Calculated properties

two-atom system of uncharged As and Hg in free space, energies in the center-of-mass system, collision at zero impact parameter, lowest state found by scalar-relativistic LDA (remark: not checked against measurements) -> classical turning point at 1 eV 2.028 Å, classical turning point at 3 eV 1.875 Å, classical turning point at 10 eV 1.658 Å, classical turning point at 30 eV 1.428 Å, classical turning point at 100 eV 1.165 Å, classical turning point at 300 eV 0.932 Å
two-atom system of uncharged Ta and Os in free space, energies in the center-of-mass system, collision at zero impact parameter, lowest state found by scalar-relativistic r2SCAN (remark: not checked against measurements) -> classical turning point at 300 eV 0.979 Å, classical turning point at 1000 eV 0.758 Å, classical turning point at 3000 eV 0.578 Å
two-atom system of uncharged O and Os in free space, energies in the center-of-mass system, collision at zero impact parameter, lowest state found by scalar-relativistic MP2 (remark: not checked against measurements; lacks spin-orbit coupling, which matters here) -> classical turning point at 1 eV 1.280 Å, classical turning point at 3 eV 1.250 Å, classical turning point at 10 eV 1.173 Å, classical turning point at 30 eV 1.048 Å, classical turning point at 100 eV 0.861 Å
two-atom system of uncharged Ni and Sn in free space, energies in the center-of-mass system, collision at zero impact parameter, lowest state found by scalar-relativistic MP2 (remark: not checked against measurements) -> classical turning point at 30 eV 1.339 Å, classical turning point at 100 eV 1.096 Å, classical turning point at 300 eV 0.859 Å
an isolated pair of neutral V and Cs atoms, lowest electronic state found, head-on collision, by centre-of-mass energy by scalar-relativistic PBE0 (remark: not checked against measurements) -> classical turning point at 1 eV 2.267 Å, classical turning point at 3 eV 2.022 Å, classical turning point at 10 eV 1.727 Å, classical turning point at 30 eV 1.448 Å, classical turning point at 100 eV 1.139 Å, classical turning point at 300 eV 0.873 Å
two-atom system of uncharged Mg and Ar in free space, energies in the center-of-mass system, collision at zero impact parameter, lowest state found by scalar-relativistic CCSD(T) (remark: not checked against measurements) -> classical turning point at 1000 eV 0.4095 Å, classical turning point at 3000 eV 0.2468 Å
two-atom system of uncharged Al and Fe in free space, energies in the center-of-mass system, collision at zero impact parameter, lowest state found by scalar-relativistic ωB97M-V (remark: not checked against measurements) -> classical turning point at 1 eV 1.819 Å, classical turning point at 3 eV 1.647 Å, classical turning point at 10 eV 1.394 Å, classical turning point at 30 eV 1.139 Å, classical turning point at 100 eV 0.884 Å, classical turning point at 300 eV 0.659 Å
two-atom system of uncharged Na and Cu in free space, energies in the center-of-mass system, collision at zero impact parameter, lowest state found by scalar-relativistic PBE0 (remark: not checked against measurements) -> classical turning point at 1000 eV 0.426 Å, classical turning point at 3000 eV 0.2812 Å
two-atom system of uncharged Y and Re in free space, energies in the center-of-mass system, collision at zero impact parameter, lowest state found by scalar-relativistic LDA (remark: not checked against measurements) -> classical turning point at 300 eV 0.936 Å, classical turning point at 1000 eV 0.701 Å, classical turning point at 3000 eV 0.517 Å
two-atom system of uncharged O and K in free space, energies in the center-of-mass system, collision at zero impact parameter, lowest state found by scalar-relativistic Hartree-Fock (remark: not checked against measurements) -> classical turning point at 1 eV 1.688 Å, classical turning point at 3 eV 1.564 Å, classical turning point at 10 eV 1.269 Å, classical turning point at 30 eV 0.988 Å, classical turning point at 100 eV 0.753 Å, classical turning point at 300 eV 0.561 Å
two-atom system of uncharged V and Ru in free space, energies in the center-of-mass system, collision at zero impact parameter, lowest state found by scalar-relativistic LDA (remark: not checked against measurements) -> classical turning point at 1000 eV 0.590 Å, classical turning point at 3000 eV 0.4081 Å
two-atom system of uncharged Cr and Ga in free space, energies in the center-of-mass system, collision at zero impact parameter, lowest state found by scalar-relativistic LDA (remark: not checked against measurements) -> classical turning point at 1000 eV 0.529 Å, classical turning point at 3000 eV 0.3735 Å
two-atom system of uncharged Mg and Ti in free space, energies in the center-of-mass system, collision at zero impact parameter, lowest state found by scalar-relativistic MP2 (remark: not checked against measurements) -> classical turning point at 1000 eV 0.4193 Å, classical turning point at 3000 eV 0.2637 Å
two-atom system of uncharged Al and Ta in free space, energies in the center-of-mass system, collision at zero impact parameter, lowest state found by scalar-relativistic CCSD(T) (remark: not checked against measurements) -> classical turning point at 300 eV 0.778 Å, classical turning point at 3000 eV 0.3817 Å
two-atom system of uncharged In and Hf in free space, energies in the center-of-mass system, collision at zero impact parameter, lowest state found by scalar-relativistic MP2 (remark: not checked against measurements; lacks spin-orbit coupling, which matters here) -> classical turning point at 30 eV 1.526 Å, classical turning point at 100 eV 1.224 Å
an isolated pair of neutral Br atoms, lowest electronic state found, head-on collision, by centre-of-mass energy by scalar-relativistic ωB97M-V (remark: not checked against measurements) -> classical turning point at 1 eV 1.845 Å, classical turning point at 3 eV 1.760 Å, classical turning point at 10 eV 1.596 Å, classical turning point at 30 eV 1.383 Å, classical turning point at 100 eV 1.106 Å, classical turning point at 300 eV 0.845 Å